| Crystal | Symmetry | System | Method | Remark | Result |
|---|---|---|---|---|---|
| Ir₂Si | Fm3̄m, no. 225 | - | DFT-PBEsol | - | softest optical mode frequency at q = 0 (negative if unstable) 160.2 cm⁻¹; electron-phonon mass enhancement parameter λ 0.506; electronic mean free path at T = 300 K 7.511 nm |
| Cd₅S₃Se₂ | I4̄m2, no. 119 | +2% strain applied along the [001] axis | DFT-PBEsol | - | softest optical mode frequency at q = 0 (negative if unstable) 35.25 cm⁻¹ |
| barium indium oxide | Ima2, no. 46 | +2.4% strain applied along the [100] axis | DFT-PBEsol | without LO-TO splitting | top zone-centre optical mode 645 cm⁻¹ |
| Zr₂TiGeO₈ | Imm2, no. 44 | - | DFT-r2SCAN | - | formation enthalpy -3.12 eV/atom |
| Y2Ag2Se3S | Cm | - | DFT-PBEsol | - | formation enthalpy -1.25 eV/atom |
| CaLa₂SnN | P4/mmm, no. 123 | - | DFT-PBEsol | - | V/N 24.8 Å3/atom |
| SrAl4S7 | C2/c | -1% uniaxial strain along [010] | PET-MAD-S 1.6 (machine-learned potential) | - | E(ε) − E(0) 0.450 meV atom⁻¹; tension-positive uniaxial stress -0.584 GPa |
| TiVS2Te2 | P-6m2 | - | optB88-vdW | - | computed electronic band gap 0.00 eV |
| lanthanum scandium oxide | P6̄m2, no. 187 | in the unit cell of LaYO₃ | PET-MAD-S 1.6 (machine-learned potential) | without LO-TO splitting | top zone-centre optical mode 604 cm⁻¹ |
| Zn₂Mg₂SeTe₃ | R3m, no. 160 | +2% strain along [112̄0], no Poisson relaxation | GW (G₀W₀@r2SCAN) | - | computed electronic band gap 2.67 eV |
| KNaO | Cmce, no. 64 | - | DFT-HSE06 | - | computed smallest valence-to-conduction band gap at the same k-point 2.564 eV |
| MnBiSbO6 | P312 | - | DFT-HSE06 | - | Voigt–Reuss–Hill shear modulus 49.81 GPa; polycrystalline Young's modulus (Hill) 130.9 GPa; highest Gamma-point phonon wavenumber of the calculated cell 652.5 cm⁻¹; maximum local spin moment 4.539 Bohr magnetons; Hill-averaged Poisson ratio 0.314; longitudinal wave speed cL in a polycrystal 5.141 km/s |
| CsRbLi2Hg2Te4 | Cmm2 | - | RS-DDH | - | computed electronic band gap 2.80 eV |
| CsKLi₂ZrSe₄ | P2, no. 3 | - | DFT-PBEsol | - | average high-frequency dielectric constant 4.244; polarization-averaged long-wavelength refractive index 2.060 |
| L21 ZrRu₂Sn | - | -0.5% equibiaxial strain in (001) | rev-vdW-DF2 | - | computed electronic band gap 0.00 eV |
| BaZn2Ni | R3m | - | PET-OMat-S (machine-learned potential) | - | softest optical mode frequency at q = 0 (negative if unstable) 48.88 cm⁻¹ |